Simulation summary

Y4ScS4 (I4/m), (100) surface, 8.4 Å film by HSE06 -> computed band gap 0.00 eV
RuB (P63/mmc), (10-10) surface, 9.8 Å film by HSE12s -> computed band gap 0.00 eV
Cu2HgGeS2Te2 (Fmm2), (110) facet, 14.5 Å film by LDA (remark: doubtful: the cells may differ in a second way, such as a distortion that only some of them made, so their differences needn't come from the stated change) -> computed band gap 0.23 eV
ordered Rb4Si0.5Ge0.5O4 (P1) by HSE06@PBE -> computed band gap 4.09 eV
Sb2OS2 (C2/m) by DD-r2SCANH -> computed band gap 2.08 eV
C40 TaSi2 (P6422), (11-20) facet, 5.6 Å film by HSEsol -> computed band gap 0.00 eV; vs experiment: bulk TaSi2 (P6222): band gap 0 eV (a metal, no gap)
RbSbF3Br (P-1) by HSE06 -> computed band gap 4.81 eV
Rh6NiPt (Cmmm) by HSEsol -> computed band gap 0.00 eV
BaAsF (Cmcm), (001) facet, 10.8 Å film by r2SCAN+SOC -> computed band gap 0.00 eV
Fr2NiCl6 (Fm-3m), (110) facet, 7.3 Å film by HISS+SOC -> computed band gap 2.71 eV
CaTiF6 (Fm-3m), (001) facet, 12.3 Å film by HISS -> computed band gap 7.86 eV
HgGeS (P3m1) by r2SCAN -> computed band gap 1.23 eV